compound	case	method	remark	result
zinc-blende Si0.5Ge0.5	point defect Hg_Si, ordered alloy, total magnetic moment 3 μB for q = +1 and 2 μB for q = 0	HSE06	the spin is unsure; such values missed their lab check	E(q = +1, Req of q = 0) − E(q = +1, Req of q = +1) 0.09 eV; dimensionless Huang–Rhys coupling constant S for the defect relaxing in charge state +1 from its charge 0 geometry 5.3; effective phonon energy ħΩ in charge state +1, along the +1/0 configuration coordinate 16 meV; E(q = 0, Req of q = +1) − E(q = 0, Req of q = 0) 0.07 eV; dimensionless Huang–Rhys coupling constant S for the defect relaxing in charge state 0 from its charge +1 geometry 4.6; effective phonon energy ħΩ in charge state 0, along the +1/0 configuration coordinate 16 meV
bare (0001)-oriented ruthenium surface	ordered monolayer of the carboxylic acid C13H10O2 (R-COOH → RCOO* + ½ H2, R = biphenyl-4-yl), molecular coverage 3.17 nm⁻², 1 per periodic cell	BEEF-vdW on rev-vdW-DF2 geometries	this kind of calculation missed its lab check; such changes were mostly too negative	WF shift vs. uncoated substrate -1.34 eV